Calculated properties

O_i near the a-ZrO$_2$/a-SiO$_2$ interface, distance to interface 1 = 0.8 Å, in a-ZrO$_2$, CN(O) = 2 at q = +2, CN(Zr) = 3 at q = -2 / HISS (remark: one site in one model; a metastable level in HSE06; not converged with the cell's size; its depth differs with its charge; the same calculation in HSE06 missed its lab check) / (+2/+1) charge transition level above the a-ZrO$_2$ VBM: 2.06 eV
substitutional aluminum (Al_Zr) near the interface in an amorphous ZrO$_2$-on-Al$_2$O$_3$ stack, both layers amorphous, a-ZrO$_2$ side, 4.7 Å from interface 1, site with 6 O nearest neighbors / HISS (remark: one site in one model; a metastable level in HSE06; the same calculation in HSE06 missed its lab check) / (0/-1) charge transition level above the a-ZrO$_2$ VBM: 1.26 eV